Calculated properties

formula & symmetry & method & mean Bader charge (Au) [e] & mean Bader charge (Zn) [e] \\
\hline
cubic intermetallic AuZn & P2_13, no. 198 & DFT (r2SCAN) & -0.59 & 0.59 \\